Calculated properties

* trigonal NiPdAlGe<sub>2</sub> (space group P3m1): DFT-r2SCAN total magnetic moment per atom 0.00 μB per atom
* rhombohedral Y<sub>2</sub>Bi<sub>12</sub>RuO<sub>21</sub>(TeO<sub>3</sub>) (space group R3): DFT-r2SCAN ΔH<sub>f</sub> -1.50 eV/atom
* orthorhombic Cu<sub>3</sub>InGa<sub>7</sub>AlAs<sub>6</sub>S<sub>6</sub> (space group Pmm2): DFT-r2SCAN crystal density 4.82 g/cm^3, E<sub>hull</sub> (compound itself excluded from the hull) 30 meV/atom, cohesive energy per atom 3.60 eV/atom
* orthorhombic Cs<sub>2</sub>CuMnSe<sub>2</sub>S<sub>2</sub> (space group Fdd2), neutral V<sub>Cu</sub> defect, Cu-rich growth conditions: DFT-r2SCAN formation energy E<sub>f</sub> 1.76 eV
* Pt3Rh6Se16 (space group P2/m): r2SCAN+rVV10 volume 20.9 Å³ per atom
* rhombohedral CaCdTe<sub>2</sub> (space group R-3m): r2SCAN+rVV10 volume 41.4 Å³ per atom
* monoclinic Mg<sub>3</sub>Al<sub>2</sub>N<sub>4</sub> (space group C2/c): DFT-HSE06 total magnetic moment per atom 0.00 μB per atom
* Y2BeAlBO7 (space group P21): PBEsol, at the ground state's structure estimated energy of the trivalent cerium 5d state below the bottom of the conduction band 0.72 eV
* tetragonal Ni<sub>2</sub>Cu<sub>4</sub>Ag<sub>4</sub>Al<sub>5</sub> (space group I4/mmm): DFT-r2SCAN volume 13.6 Å³ per atom
* cubic Sc<sub>3</sub>Te<sub>4</sub> (space group I-43m): DFT-r2SCAN ΔH<sub>f</sub> -1.40 eV/atom
* monoclinic PbBiMn<sub>2</sub>AlO<sub>8</sub> (space group Cm): r2SCAN+rVV10 crystal density 6.98 g/cm^3, E<sub>hull</sub> (compound itself excluded from the hull) 38 meV/atom, cohesive energy per atom 5.07 eV/atom
* orthorhombic Zr<sub>3</sub>TaN<sub>2</sub> (100) (space group Cmcm): DFT-r2SCAN surface energy σ 2.29 J/m^2